Simulation summary

We ran MACE-MPA-0 (machine-learned potential) on Ba₂PtNi₃ (R3̄m) and found that its elastic modulus C44 is 19.74 GPa, its ν_VRH is 0.360, its longitudinal wave velocity of the polycrystalline aggregate is 3.318 km/s, its shear sound speed (polycrystalline) is 1.551 km/s and its Debye temperature from elastic wave velocities is 192.1 K.
When LiSc₄Co₂ (R3̄m) (on the lattice of LiSc4Ir2) is calculated with PET-OMat-S (machine-learned potential), the elastic modulus C44 is 27.64 GPa, the ν_VRH is 0.406, the longitudinal wave velocity of the polycrystalline aggregate is 4.342 km/s, the shear sound speed (polycrystalline) is 1.729 km/s and the Debye temperature from elastic wave velocities is 217.4 K.